We ran mBEEF on a free-standing 2D crystal of HgGaTeI [P3m1, #156] (3 layers) and found that its electron effective mass m* is 0.14 m0.

When zirconium titanium nickel germanide (ZrTiNi2Ge2) [R3m, #160] is calculated with N12, the electron effective mass m* is 0.62 m0.

We ran r²SCAN on NaAg3ZrSeS3 [R3m] and found that its electron effective mass m* is 0.33 m0.

We ran r²SCAN on magnesium lead sulfide (MgPb3S4) [R-3m, #166] and found that its electron effective mass m* is 0.29 m0.

We ran r2SCAN+D3(BJ) on a sheet of Sb4SSeTe4 [Cm] (2 layers) and found that its electron effective mass m* is 0.13 m0.

When yttrium scandium indium nitride (YScIn2N4) [P4mm, #99] is calculated with MS0, the electron effective mass m* is 0.34 m0.

We ran r2SCAN+rVV10 on Pb4SSe3 [P21/m] (remark: doubtful) and found that its electron effective mass m* is 0.15 m0.

We ran r²SCAN on Si4As3NO2 [P1, #1] and found that its electron effective mass m* is 0.51 m0.

When a free-standing 2D crystal of AlPSiS [P3m1, #156] (1 layer) is calculated with r2SCAN+D3(BJ)-ATM, the electron effective mass m* is 0.74 m0.

When a free-standing 2D crystal of calcium mercury bromide (Ca2HgBr6) [C2/m, #12] (2 layers) is calculated with rVV10, the electron effective mass m* is 0.48 m0.

When a sheet of Al2Se5 [C2/m] (2 layers) is calculated with r²SCAN, the electron effective mass m* is 0.29 m0.

We ran TM on potassium manganese iodide (K2MnI5) [I4mm, #107] (remark: doubtful) and found that its electron effective mass m* is 0.89 m0.

We ran r²SCAN on Sr2GeNAs [P2_1/m, #11] and found that its electron effective mass m* is 0.26 m0.

When K2BaCd2Te4 [C2/m] is calculated with GGA-PBEsol, the electron effective mass m* is 0.19 m0.

When AgAlSe2 [Pna21] is calculated with r2SCAN+SOC, the electron effective mass m* is 0.16 m0.

We ran M06-SX on GaBSi4P2 [I-4, #82] (remark: doubtful) and found that its electron effective mass m* is 0.30 m0.

When SnGeN2 [Ima2, #46] is calculated with TASK, the electron effective mass m* is 0.27 m0.

We ran HISS on magnesium cadmium zinc oxide (Mg2CdZnO4) [Cm, #8] and found that its electron effective mass m* is 0.33 m0.

We ran SCAN on yttrium scandium indium nitride (Y3Sc2InN6) [Pmm2, #25] (remark: doubtful) and found that its electron effective mass m* is 0.28 m0.

When cadmium mercury zinc selenide (CdHg2Zn2Se5) [Imm2, #44] is calculated with r2SCAN+rVV10, the electron effective mass m* is 0.05 m0.

We ran rev-vdW-DF2 on Sn3SiS4Te4 [P1, #1] (remark: doubtful) and found that its electron effective mass m* is 0.58 m0.

When a free-standing 2D crystal of tin nickel fluoride (Sn2NiF6) [P-3, #147] (2 layers) is calculated with HISS, the electron effective mass m* is 1.04 m0.

When a free-standing 2D crystal of TeO3 [C2/m, #12] (1 layer) is calculated with r2SCAN+D3(BJ), the electron effective mass m* is 0.50 m0.

When CuGa2PSeS [C222_1, #20] is calculated with r²SCAN, the electron effective mass m* is 0.14 m0.

We ran PBEsol+D3 on InGaS2 [C2/m] and found that its electron effective mass m* is 0.17 m0.

When rubidium lutetium oxide (RbLuO2) [P6_3/mmc, #194] is calculated with vdW-DF-C09, the electron effective mass m* is 0.36 m0.

We ran GGA-PBEsol on strontium scandium bismuth oxide (Sr2ScBiO6) [R-3, #148] and found that its electron effective mass m* is 0.64 m0.

We ran DFT-LDA on indium gallium selenide (InGa3Se4) [Cm, #8] and found that its electron effective mass m* is 0.10 m0.

When a free-standing 2D crystal of nickel sulfide (NiS2) [P2_1/c, #14] (2 layers) is calculated with rVV10, the electron effective mass m* is 0.83 m0.

We ran TASK on Rb2MgCl2Br2 [I4/mmm] and found that its electron effective mass m* is 0.49 m0.

When Ba3Pb5Si4O16 [Pm, #6] is calculated with r²SCAN, the electron effective mass m* is 1.11 m0.

When a sheet of W2S3Te [P2/m] (1 layer) is calculated with r2SCAN+D3(BJ), the electron effective mass m* is 0.42 m0.